When Sr3V4O9 [C2] is calculated with PBE+U, the net spin moment is 0.5 μB/atom.
When InGaBAs3 [P3m1] is calculated with PBE+D3 (remark: doubtful: it includes the strain energy of another functional's geometry), the formation energy is 0.1 eV per atom.
We ran HSE06@PBE on HfZrO4 [Pc] and found that its theoretical smallest valence-to-conduction band gap at the same k-point is 5.785 eV.
When WMoO6 [P4/nmm] (-1% biaxial strain in the (001) plane) is calculated with DFT-PBE, the energy difference ΔE with respect to the unstrained lattice is 3.396 meV per atom and the average in-plane normal stress (+ tensile, − compressive) is -3.572 GPa.
When monoclinic zirconia [P21/c] ((001) biaxial strain, ε = +3%) is calculated with DFT-PBE (remark: doubtful), the reciprocal of the direction-averaged inverse hole effective mass is 2.604 m_e.
When NiPd [R-3m] is calculated with DFT (r2SCAN), the volume per atom is 13 A^3/atom.
Experimentally, unstrained WO3 (P21/c) has a density of 7.16 g/cm³ (specific gravity). We ran DFT (r2SCAN) on WO3 [Pm-3m] (+0.8% biaxial strain in the (001) plane) and found that its volumetric mass density is 6.871 g/cm^3, its mean distance to the closest neighbouring atom is 1.910 angstrom, its shortest center-to-vertex distance in the W coordination polyhedron is 1.901 angstrom, its maximum distance from W to its first-shell neighbors is 1.919 angstrom and its ε⊥ (normal to the (001) plane) is -0.125 %.
When SnSi5Ge6 [C2] (+2% biaxial strain in the (010) plane, other dimensions held) is calculated with GFN1-xTB (tight binding), the lowest q = 0 optical phonon frequency ν_opt (minus sign if imaginary) is 62.36 cm⁻¹.
When LiBGeO4 [I-4] is calculated with DFT (LDA) (remark: doubtful: it includes the strain energy of another functional's geometry), the formation energy is -2.4 eV per atom.
We ran DFT-PBEsol on Hf4AuCuAl6 [C2/m] and found that its volumetric mass density is 9.469 g/cm^3, its mean distance to the closest neighbouring atom is 2.700 angstrom, its unit cell dimension a is 8.890 angstrom, its length of lattice vector b is 5.251 angstrom, its c lattice constant is 9.089 angstrom and its lattice angle β of the conventional cell is 110.0 °.
We ran SevenNet-0 (machine-learned potential) on LiFeTiO4 [C2] and found that its volume per atom is 10 A^3/atom.
When TiNbCN [P4/mmm] is calculated with PET-OMAD-S (machine-learned potential), the volume per atom is 10 A^3/atom.